First-principles data

r2SCAN predicts that a nanosheet of Hf₃ZrSe₈ (both in-plane lattice constants changed by +2.25%) has an E_vac − E_CBM of 4.95 eV. PBE predicts that a sheet of Bi2Sb4Te9 (-2% biaxial strain in its plane) has an E_vac − E_CBM of 4.11 eV. WC gives a nanosheet of HfSSe an E_vac − E_CBM of 5.04 eV. revPBE gives a nanosheet of MoS₂ (using the MoSe₂ cell parameters) an E_vac − E_CBM of 5.03 eV. PBE predicts that a sheet of ZrSnS4 has an E_vac − E_CBM of 6.28 eV. r2SCAN predicts that a sheet of SnGeO2 has an E_vac − E_CBM of 2.43 eV. revPBE gives a sheet of SnGeSSe3 (remark: doubtful) an E_vac − E_CBM of 5.50 eV. r2SCAN+D3(BJ) gives a nanosheet of MgCdCl₄ (both in-plane lattice constants changed by -0.75%) an E_vac − E_CBM of 3.16 eV. optB88-vdW gives a sheet of MoO2Br2 (+1% biaxial strain in its plane) an E_vac − E_CBM of 5.77 eV. HSE06@PBE predicts that a sheet of WMoTe4 has an E_vac − E_CBM of 3.20 eV. HSE06 predicts that a nanosheet of HfZrSn₂Se₈ (using the HfZrSn₂S₈ cell parameters) has an E_vac − E_CBM of 4.91 eV. PBEsol gives a nanosheet of GeSe (both in-plane lattice constants changed by -1.5%) an E_vac − E_CBM of 3.38 eV. PBE predicts that a nanosheet of CdI₂ has an E_vac − E_CBM of 4.02 eV. PBE0@PBE gives a nanosheet of SnPtS₄ an E_vac − E_CBM of 4.33 eV. AM05 predicts that a nanosheet of ZrSn₃S₇Se has an E_vac − E_CBM of 5.86 eV. PBEsol gives a nanosheet of SiP an E_vac − E_CBM of 3.98 eV. PBEsol gives a nanosheet of ZrTiS₆ (both in-plane lattice constants changed by +1.5%) (remark: doubtful) an E_vac − E_CBM of 5.20 eV. PBE predicts that a nanosheet of In₂GaS₃ has an E_vac − E_CBM of 4.44 eV. r2SCAN gives a nanosheet of AlIn₄GaTe₃Se₃ (both in-plane lattice constants changed by +0.75%) (remark: doubtful) an E_vac − E_CBM of 3.89 eV. PBEsol gives a nanosheet of Mo₂SSe₃ (both in-plane lattice constants changed by +2.25%) (remark: doubtful) an E_vac − E_CBM of 4.04 eV. PBEsol+SOC predicts that a nanosheet of WSSe (both in-plane lattice constants changed by +3.2%) (remark: doubtful) has an E_vac − E_CBM of 3.87 eV. SCAN predicts that a sheet of BiGaSe2Te (on the lattice of BiSbSe2Te) (remark: doubtful) has an E_vac − E_CBM of 5.64 eV. r2SCAN+D4 predicts that a sheet of Bi5SbSe9 has an E_vac − E_CBM of 5.02 eV. HSE06 gives a nanosheet of InGaSSe (remark: doubtful) an E_vac − E_CBM of 4.31 eV. PBEsol predicts that a nanosheet of HfZrN₂Br₂ has an E_vac − E_CBM of 4.43 eV. HSE06 gives a nanosheet of SbAsSe₂Te (remark: doubtful) an E_vac − E_CBM of 3.95 eV. PBEsol gives a nanosheet of CdP₂SnS₆ (remark: doubtful) an E_vac − E_CBM of 3.84 eV. PBE predicts that a nanosheet of In₂GaTe₃ (using the In₂GaSe₃ cell parameters) has an E_vac − E_CBM of 3.69 eV. PBE gives a nanosheet of MnBiSbTe₄ an E_vac − E_CBM of 3.90 eV. r2SCAN predicts that a nanosheet of Sc₂Ge₂S₅ has an E_vac − E_CBM of 5.00 eV. HSE06 gives a nanosheet of PtTe₂ an E_vac − E_CBM of 3.98 eV. HSE06@PBE gives a nanosheet of Sb₂Se₂Te (remark: doubtful) an E_vac − E_CBM of 4.14 eV.